RPBE gives ruthenium aluminide (RuAl) (space group Pm-3m) (under isotropic tensile stress) (remark: past the first instability in r2SCAN) a hydrostatic tensile stress (at 12% mean linear strain) of 30.5 GPa, a hydrostatic tensile stress (at 14% mean linear strain) of 31.1 GPa, a hydrostatic tensile stress (at 16% mean linear strain) of 31.1 GPa, a hydrostatic tensile stress (at 18% mean linear strain) of 30.5 GPa and a hydrostatic tensile stress (at 20% mean linear strain) of 29.6 GPa. DFT-r2SCAN predicts that aluminum (Al) (space group Fm-3m) (under isotropic tensile stress) has a hydrostatic tensile stress (at 0.8% mean linear strain) of 2.10 GPa, a hydrostatic tensile stress (at 2% mean linear strain) of 4.82 GPa, a hydrostatic tensile stress (at 4% mean linear strain) of 8.33 GPa, a hydrostatic tensile stress (at 6% mean linear strain) of 10.8 GPa, a hydrostatic tensile stress (at 8% mean linear strain) of 12.4 GPa and a hydrostatic tensile stress (at 10% mean linear strain) of 13.2 GPa.